We ran harmonic transition-state theory on rev-vdW-DF2 on the reaction CH3CH(CH3)OH* → CH3CH(CH2)OH* + H* on Ru(0001) precovered with 2.5 acac per nm² (1.59 nm² cell, acac: acetylacetonate) (remark: this method missed its lab check on clean surfaces' barriers; any barrier to entering the layer is left out; may be too fast, as any rise to the separated fragments isn't counted) and found that its log10 of the reactive uptake coefficient at 300 °C, excluding site blocking by the layer is -5.2.
When the reaction Ru(Me-amd)2(CO)2* → Ru(Me-amd)2(CO)* + CO* on Al-terminated RuAl(100) precovered with 14.9 Al per nm² (1.61 nm² cell, Me-amd: N,N'-dimethylacetamidinate) is calculated with harmonic transition-state theory on optB88-vdW//rev-vdW-DF2 (remark: the same calculation in rev-vdW-DF2 missed its lab check on clean surfaces' barriers; the saddle has no imaginary mode on a rigid slab; the surface itself rearranges; the layer is metastable; an earlier saddle may be higher; may be too fast, as any rise to the separated fragments isn't counted), the log10 of the probability of reaction per surface impingement from the gas at 300 °C is 0.0.
When the reaction Si2Cl6* → SiCl2SiCl3* + Cl* on Si-terminated NbSi2(10-12) precovered with 5.2 Br per nm² (1.53 nm² cell) is calculated with harmonic transition-state theory on rev-vdW-DF2 (remark: this method missed its lab check on clean surfaces' barriers; DFT didn't follow the whole path; may be too fast, as any rise to the separated fragments isn't counted), the log10 of the reactive uptake coefficient at 300 °C, excluding site blocking by the layer is -8.7.
We ran harmonic transition-state theory on rev-vdW-DF2 on the reaction Mo(CH2CHCH2)Cp(CO)2* → Mo(CH2CHCH)Cp(CO)2* + H* on Mo(110) precovered with 9.1 CO per nm² (1.75 nm² cell) (remark: this method missed its lab check on clean surfaces' barriers; any barrier to entering the layer is left out; may be too fast, as any rise to the separated fragments isn't counted) and found that its log10 of the reactive uptake coefficient at 300 °C, excluding site blocking by the layer is 0.0.
We ran harmonic transition-state theory on RPBE//rev-vdW-DF2 on MoF₆(ads) → MoF₅(ads) + F(ads) on Mo₃Si(110) (Si termination, H precoverage 14.8 nm⁻²) (1.35 nm² cell) (remark: any barrier to entering the layer is left out; may be too fast, as any rise to the separated fragments isn't counted) and found that its log10 of the reactive uptake coefficient at 300 °C, excluding site blocking by the layer is 0.0.
When SiI₃CH₃* dissociation to CH₃* and SiI₃* on the silicon-terminated hexagonal MoSi₂(101̄1) surface is calculated with harmonic transition-state theory on RPBE//rev-vdW-DF2, the log10 of the probability of reaction per surface impingement from the gas at 300 °C is -21.0.
When Rh(Me-amd)(CO)₂* → Rh(CH₃NC(CH₃)NCH₂)(CO)₂* + H* on Rh(111) with 5.1 C₂H₅ nm⁻² preadsorbed (1.57 nm² cell, Me-amd: N,N'-dimethylacetamidinate) is calculated with harmonic transition-state theory on optB88-vdW//rev-vdW-DF2 (remark: the same calculation in rev-vdW-DF2 missed its lab check on clean surfaces' barriers; any barrier to entering the layer is left out; may be too fast, as any rise to the separated fragments isn't counted), the log10 of the reactive uptake coefficient at 300 °C, excluding site blocking by the layer is -4.3.
When the reaction O2* → 2 O* on Ir(211) precovered with 1.8 CH2CHCH2 per nm² (1.09 nm² cell) is calculated with harmonic transition-state theory on RPBE//rev-vdW-DF2 (remark: any barrier to entering the layer is left out; no saddle was found on the path), the log10 of the reactive uptake coefficient at 300 °C, excluding site blocking by the layer is 0.0.
We ran harmonic transition-state theory on rev-vdW-DF2 on the reaction AlI3* → AlI2* + I* on Al-terminated θ-CuAl2(001) precovered with 2.2 Me-amd per nm² (1.83 nm² cell, Me-amd: N,N'-dimethylacetamidinate) (remark: this method missed its lab check on clean surfaces' barriers; the layer has a lower arrangement that the search missed; the layer rearranges into a higher form than its reference, and a lower one may exist; may be too fast, as any rise to the separated fragments isn't counted) and found that its log10 of the reactive uptake coefficient at 300 °C, excluding site blocking by the layer is 0.0.
We ran harmonic transition-state theory on RPBE//rev-vdW-DF2 on the reaction TiCpCl3* → Ti(cyclo[CCHCHCHCH])Cl3* + H* on Al-terminated γ-TiAl(110) precovered with 7.3 CH3 per nm² (1.37 nm² cell) (remark: the barrier may be too high, as the path starts above the reactants' lowest state; the surface itself rearranges; counts from the reactant's rearranged layer; the top may be too high, as its layer is in a higher form than the reactant's; a lower path, on which other bonds change too, may exist; may be too fast, as any rise to the separated fragments isn't counted) and found that its log10 of the reactive uptake coefficient at 300 °C, excluding site blocking by the layer is -38.6.
We ran harmonic transition-state theory on rev-vdW-DF2 on the reaction SiCl4* → SiCl3* + Cl* on Si-terminated tetragonal WSi2(112) precovered with 9.6 CO per nm² (1.24 nm² cell) (remark: this method missed its lab check on clean surfaces' barriers; the layer has a lower arrangement that the search missed; the barrier may be too high, as the path starts above the reactants' lowest state; the surface itself rearranges; counts from the reactant's rearranged layer; the top may be too high, as its layer is in a higher form than the reactant's; the search may have missed a lower arrangement of the layer; may include a further rebuilding of the surface; the layer is metastable; the barrier may be too low, as DFT didn't follow the whole path; may be too fast, as any rise to the separated fragments isn't counted) and found that its log10 of the reactive uptake coefficient at 300 °C, excluding site blocking by the layer is -14.2.
When the formation of SiCl₃* and H* from SiHCl₃* on the Ni/Si-terminated NiSi(111) slab with Cl preadsorbed at an areal density of 6.9 nm⁻² (1.16 nm² cell) is calculated with harmonic transition-state theory on RPBE//rev-vdW-DF2 (remark: the barrier may be too high, as the path starts above the reactants' lowest state; the layer rearranges into a higher form than its reference, and a lower one may exist; may be too fast, as any rise to the separated fragments isn't counted), the log10 of the reactive uptake coefficient at 300 °C, excluding site blocking by the layer is -23.3.
When the reaction Co(tmeda)Cl2* → Co(CH3N(CH3)CH2CHN(CH3)CH3)Cl2* + H* on Si-terminated CoSi2(111) precovered with 8.1 Cl per nm² (1.49 nm² cell, tmeda: tetramethylethylenediamine) is calculated with harmonic transition-state theory on rev-vdW-DF2 (remark: this method missed its lab check on clean surfaces' barriers; the barrier may be far too high, as the path may not begin at the reactant's lowest pose; the surface itself rearranges; may be too fast, as any rise to the separated fragments isn't counted), the log10 of the reactive uptake coefficient at 300 °C, excluding site blocking by the layer is -17.1.
We ran harmonic transition-state theory on RPBE//rev-vdW-DF2 on the surface reaction Si₂H₆(a) → 2 SiH₃(a) on Si-terminated TaSi₂ (101̄2) precovered with 15.7 F per square nanometre (1.53 nm² cell) (remark: the layer has a lower arrangement that the search missed; the barrier may be too high, as the path starts above the reactants' lowest state; the surface itself rearranges; counts from the reactant's rearranged layer; the top may be too high, as its layer is in a higher form than the reactant's; the search may have missed a lower arrangement of the layer; may include a further rebuilding of the surface; a lower path, on which other bonds change too, may exist) and found that its log10 of the reactive uptake coefficient at 300 °C, excluding site blocking by the layer is -26.8.
We ran harmonic transition-state theory on rev-vdW-DF2 on the surface reaction SiH₂I₂* → SiHI₂* + H* on silicon-terminated NiSi₂(111) precovered with 5.2 CH₂CHCH₂/nm² (1.15 nm² cell) (remark: this method missed its lab check on clean surfaces' barriers; the layer has a lower arrangement that the search missed; the surface itself rearranges; the search may have missed a lower arrangement of the layer; the barrier may be too low, as DFT didn't follow the whole path) and found that its log10 of the reactive uptake coefficient at 300 °C, excluding site blocking by the layer is -9.5.
When the reaction HCl* → Cl* + H* on Ni-terminated δ-Ni2Si(100) (axes b < a < c) precovered with 5.7 Cl per nm² (1.05 nm² cell) is calculated with harmonic transition-state theory on r2SCAN+rVV10//rev-vdW-DF2 (remark: the same calculation in rev-vdW-DF2 missed its lab check on clean surfaces' barriers; any barrier to entering the layer is left out), the log10 of the reactive uptake coefficient at 300 °C, excluding site blocking by the layer is 0.0.
When Al(CH₃)₃* dissociation to Al(CH₃)₂* and CH₃* on the Al-terminated Al₃Ta(110) surface at a precoverage of 7.2 Br nm⁻² (1.4 nm² cell) is calculated with harmonic transition-state theory on r2SCAN+rVV10//rev-vdW-DF2 (remark: the same calculation in rev-vdW-DF2 missed its lab check on clean surfaces' barriers; the layer has a lower arrangement that the search missed; the surface itself rearranges; counts from the reactant's rearranged layer; may include a further rebuilding of the surface; any barrier to entering the layer is left out), the log10 of the reactive uptake coefficient at 300 °C, excluding site blocking by the layer is -6.0.